Simulation summary

Task: estimate the PBEsol result for NiAuO2 (R-3m).
Answer: electronic DOS in a window of about ±0.4 eV centered on the Fermi energy 0.551 states/eV per atom, spin polarization around the Fermi energy 48.30 % and max. atomic spin moment ms 0.671 μ_B

Task: estimate the r²SCAN result for NbTaAsP (Pm) (2/2 superlattice).
Answer: density 9.466 g/cc, average nearest-neighbor distance 2.551 Å, lattice parameter a 6.787 Å, length of lattice vector b 3.387 Å, lattice constant c 12.07 Å and cell angle beta (conventional cell) 106.2 deg